Simulation summary

DFT-HSE06 gives a La-for-Hf substitution (La(Hf)) in glassy Al₂HfO₅ (mean of the individual site values) (remark: this method failed its lab check; a learned potential made the glass) an acceptor ionization energy (0/-) of 1.15 eV and an E_CBM - E(0/-) of 4.58 eV.
DFT-r2SCAN predicts that Zr on Al's site in amorphous Al2O3 (mean over sites) (remark: the same calculation in HSE06 failed its lab check; a learned potential made the glass) has an E(+/0) - E_VBM of 3.75 eV, an acceptor ionization energy (0/-) of 4.10 eV and an E(+/-) - E_VBM of 3.92 eV.
DFT-HSE06 gives Eu on Zr's site in amorphous ZrO2 (mean over sites) (remark: this method failed its lab check; a learned potential made the glass) an acceptor ionization energy (0/-) of 1.02 eV, an E_CBM - E(0/-) of 4.19 eV, an E(-/2-) - E_VBM of 4.13 eV and an E_CBM - E(-/2-) of 1.08 eV.
DFT-HSE06 gives C on O's site in amorphous La2O3 (mean over sites) (remark: this method failed its lab check; a learned potential made the glass) an E(2+/+) - E_VBM of 3.10 eV, an E_CBM - E(2+/+) of 1.67 eV, an E(+/0) - E_VBM of 3.49 eV, a donor ionization energy (+/0) of 1.28 eV, an E(-/2-) - E_VBM of 3.27 eV and an E_CBM - E(-/2-) of 1.50 eV.
DFT-HSE06 predicts that Re on Ga's site in amorphous InGaZnO4 (mean over sites) (remark: this method failed its lab check; a learned potential made the glass; often metastable) has an E(+/0) - E_VBM of 2.95 eV and a donor ionization energy (+/0) of -0.28 eV.
DFT-r2SCAN gives a S-for-N substitution (S(N)) in glassy SiN₁.₃₃₃ (mean of the individual site values) (remark: the same calculation in HSE06 failed its lab check in oxides; a learned potential made the glass) an E(2+/+) - E_VBM of -0.34 eV, an E(+/0) - E_VBM of 1.85 eV, an acceptor ionization energy (0/-) of 2.34 eV and an E(+/-) - E_VBM of 2.09 eV.
DFT-HSE06 gives Si on O's site in amorphous Y2O3 (mean over sites) (remark: this method failed its lab check; a learned potential made the glass) an E(-/2-) - E_VBM of 4.03 eV, an E_CBM - E(-/2-) of 1.17 eV, an E(2+/0) - E_VBM of 3.51 eV, an E_CBM - E(2+/0) of 1.69 eV, an E(0/2-) - E_VBM of 4.12 eV and an E_CBM - E(0/2-) of 1.07 eV.